amorphous InGaZnO4 of low density (5.53 g/cm³), O atom (bonded to 2 Ga and 1 Zn; 3.40 Å from the defect) at an O vacancy holding one H (charge +1; as H on metal; the missing O was bonded to 3 In and 1 Zn; nearest metals In at 1.8 Å, In at 2.5 Å, In at 2.8 Å, In at 2.9 Å and Zn at 3.0 Å) by HSE06 on r2SCAN geometries (remark: such values missed their lab check; a learned potential made the glass) => quadrupole coupling C_Q of ¹⁷O 4.95 MHz